Within HSE06 on r²SCAN+rVV10 geometries, a free-standing (010) slab of polar orthorhombic (Pca21) Hf0.5Zr0.5O2 with 6 cation layers (c-axis polarization, alternating hafnium and zirconium planes, NH3 uptake of 2 per 27 Å² per side) (remark: this method missed its lab check; sensitive to the arrangement of H; the k-mesh can miss a band edge) is found to have an ionisation energy (from the bulk band edge, mean of both faces) of 5.19 eV.